Simulation summary

At the a mean-field microkinetic model on RPBE//rev-vdW-DF2 (worse than guessing on published processes) level, thermal ALD of Ru on Ru(10-15) from Ru(tmm)(CO)3, then O2 (doses: 10 Pa for 2 s then 100 Pa for 10 s, with 5 s purges, tmm: trimethylenemethane) (remark: this model missed its lab check; every site acts as a step edge in the model; the precursor already loosens a ligand as it lands; the model has no sink for the precursor's carbon, so any that stays limits growth; saturation is unsure, as dense layers rebuild the surface) shows a low-temperature edge of the ALD window for temperatures scanned from 50 to 400 °C of 200 °C.
According to a mean-field microkinetic model on RPBE//rev-vdW-DF2 (worse than guessing on published processes), the RhF6/SiH4 thermal ALD process for Rh on Rh(111) (doses: 10 Pa for 2 s then 100 Pa for 10 s, with 5 s purges) (remark: this model missed its lab check; some by-products' volatility is assumed; saturation is unsure, as dense layers rebuild the surface) has a low-temperature edge of the ALD window for temperatures scanned from 50 to 400 °C of 75 °C and an upper edge of the ALD window within the scanned range of 50 to 400 °C of 400 °C.